DFT results

- InGaZnO4 (amorphous, low density, 5.24 g/cm³), Ga atom (bonded to 4 O at 1.81 to 1.85 Å), quenched structure 5, no defects: r2SCAN with semicore states (remark: such values missed their lab check; a learned potential made the glass) quadrupole interaction constant C_Q of the ⁷¹Ga nucleus 13.6 MHz
- a-Ga2O3, Ga atom (bonded to 4 O; 3.93 Å from the defect) at an O vacancy (charge 0; the missing O was bonded to 2 Ga; nearest metals Ga at 1.3 Å, Ga at 1.6 Å, Ga at 3.0 Å, Ga at 3.5 Å and Ga at 3.7 Å): HSE06 on r2SCAN geometries (remark: such values missed their lab check; a learned potential made the glass; includes a lasting rearrangement of the glass) quadrupole interaction constant C_Q of the ⁷¹Ga nucleus -20.2 MHz
- amorphous InGaO_x (In/Ga = 3/1), Ga atom (bonded to 4 O; 3.43 Å from the defect) at an O vacancy holding one H (charge +1; as H on metal; the missing O was bonded to 3 In and 1 Ga; nearest metals In at 2.1 Å, In at 2.4 Å, In at 2.5 Å, Ga at 3.2 Å and Ga at 3.4 Å): HSE06 on r2SCAN geometries (remark: such values missed their lab check; a learned potential made the glass; includes a lasting rearrangement of the glass) quadrupole interaction constant C_Q of the ⁷¹Ga nucleus 16.6 MHz
- amorphous InGaO_x (In/Ga = 1/5), Ga atom (bonded to 4 O; 3.15 Å from the defect) at an O vacancy (charge +2; the missing O was bonded to 2 In and 2 Ga; nearest metals Ga at 2.0 Å, In at 2.4 Å, In at 3.0 Å, Ga at 3.1 Å and In at 3.3 Å): LAK on r2SCAN geometries (remark: such values missed their lab check; a learned potential made the glass; includes a lasting rearrangement of the glass; the sign means little, as η is near 1) quadrupole interaction constant C_Q of the ⁷¹Ga nucleus 8.0 MHz